Calculated properties

* NaCsS [No. 131]: mBJ electron effective mass m* 0.52 m0
* AuRb<sub>2</sub>Cl [No. 63]: TM (remark: doubtful: the gap is so narrow that the bands may be inverted) electron effective mass m* 0.55 m0